DFT results

r2SCAN+rVV10 run on BaIn2BiSb (barium indium bismuth antimonide) (#164) finished: bulk modulus = 38 GPa
DFT-HSE06 run on BeB2O4 (#108) finished: calculated band gap = 7.18 eV